First-principles data

Task: estimate the EAM (force field) result for Pd3Cu (Cmmm).
Answer: bulk modulus 179 GPa